Calculated properties

- CuAl2 [P4/mmm, #123]: r2SCAN+rVV10 calculated energy band gap 0.00 eV; vs observed: CuAl2 (CuAl2 type, I4/mcm): band gap = 0 eV (a metal, no gap)